DFT results

With r2SCANh, we obtain for LN-type zinc metatitanate a calculated minimum direct band gap of 4.205 eV. Experimentally, ZnTiO3 (R-3) has a band gap of 3.1 eV. With DD-r2SCANH+SOC, we obtain for monoclinic Ca<sub>3</sub>Sn<sub>2</sub>PbTe<sub>6</sub> (C2/m, No. 12) ((001) in-plane biaxial strain of +0.5%) a calculated minimum direct band gap of 0.218 eV.